{"compound": "ScTaPb2Ge2", "space_group": "No. 5", "system": "biaxially strained by +4.5% in the (100) plane", "method": "CHGNet 0.3.0 (machine-learned potential)", "strain energy [meV atom⁻¹]": 24.15, "direction-averaged in-plane stress σ_ip (positive for tension) [GPa]": 3.489}
{"compound": "PbSnNF", "system": "ultrathin sheet, isotropic in-plane strain of +1.2%", "method": "PBEsol", "strain energy [meV atom⁻¹]": 1.200, "mean in-plane stress (σ_xx + σ_yy)/2 (negative in compression) [N/m]": 0.631}
{"compound": "SnGe3", "space_group": "P-4m2", "system": "+2% biaxial strain in the (100) plane, other dimensions held", "method": "PBE", "remark": "without LO-TO splitting", "highest optical phonon frequency at Γ [cm-1]": 230}
{"compound": "TiWMoC2", "space_group": "No. 160", "method": "PET-OMat-S (machine-learned potential)", "shear modulus (VRH average) [GPa]": 117.5, "E_VRH [GPa]": 301.5, "stiffness matrix element C11 [GPa]": 400.2, "stiffness matrix element C12 [GPa]": 101.8, "stiffness matrix element C13 [GPa]": 176.5, "stiffness matrix element C33 [GPa]": 384.8}
{"compound": "MoSTe", "space_group": "No. 156", "system": "biaxially strained by -1% in the (0001) plane", "method": "rVV10", "lattice parameter a [angstrom]": 3.367, "lattice parameter c [angstrom]": 26.79, "ρ [g cm⁻³]": 6.454, "mean nearest-neighbor separation [angstrom]": 2.576, "shortest bond length from Mo to its first coordination sphere [angstrom]": 2.451, "d_max from Mo to its first coordination shell [angstrom]": 2.748}
{"compound": "TaVO5", "space_group": "No. 10", "system": "biaxially strained by +1% in the (001) plane", "method": "PBEsol", "lattice parameter a [angstrom]": 5.477, "cell parameter along the b axis [angstrom]": 3.458, "lattice parameter c [angstrom]": 11.75, "ρ [g cm⁻³]": 4.657, "mean nearest-neighbor separation [angstrom]": 1.786, "shortest bond length from O to its first coordination sphere [angstrom]": 1.659}
{"compound": "WRuSi", "space_group": "No. 189", "method": "LDA", "remark": "doubtful: the average over energy may be far from the value at the Fermi level itself, and can even change the other way", "D(E) averaged from about 0.2 eV below to about 0.2 eV above E_F [states/eV per atom]": 0.936}
{"compound": "BeZn3Te4", "space_group": "No. 8", "system": "under uniaxial strain of +1% in the [001] direction", "method": "PBE0@PBE", "calculated energy band gap [eV]": 3.09}
{"compound": "Co2PtNiSi4", "space_group": "Pm", "system": "+2.4% uniaxial strain along [010]", "method": "PBEsol", "D(E) averaged from about 0.2 eV below to about 0.2 eV above E_F [states/eV per atom]": 0.207, "strain energy [meV atom⁻¹]": 2.639, "uniaxial stress (tension positive) [GPa]": 3.447}
{"compound": "K6ZnS4", "space_group": "No. 186", "system": "under uniaxial strain of +0.75% in the [11-20] direction", "method": "PBE", "remark": "doubtful", "directional harmonic mean hole mass ⟨1/m_h*⟩⁻¹ [m0]": 1.359}
{"compound": "ZrSnTe4", "system": "ultrathin sheet, isotropic in-plane strain of -2%", "method": "MACE-MPA-0 (machine-learned potential)", "strain energy [meV atom⁻¹]": 5.643, "mean in-plane stress (σ_xx + σ_yy)/2 (negative in compression) [N/m]": -0.923}
{"compound": "Mn3Fe3Pb2", "space_group": "P-6m2", "method": "r²SCAN", "calculated energy band gap [eV]": 0.00}
{"compound": "Ge2SiC", "space_group": "No. 160", "system": "at 12 gigapascals", "method": "HSEsol", "calculated energy band gap [eV]": 0.00}
{"compound": "Sr3HfSn2O9", "space_group": "No. 65", "method": "SevenNet-0 (machine-learned potential)", "cell volume per atom [Å^3/atom]": 14.0}
{"compound": "MgIn2O4", "space_group": "No. 139", "method": "MACE-MPA-0 (machine-learned potential)", "formation enthalpy [eV atom⁻¹]": -1.62}
{"compound": "L12 Ni3Fe", "space_group": "No. 221", "system": "biaxially strained by +1.2% in the (001) plane", "method": "CHGNet 0.3.0 (machine-learned potential)", "strain energy [meV atom⁻¹]": 0.904, "direction-averaged in-plane stress σ_ip (positive for tension) [GPa]": 0.971}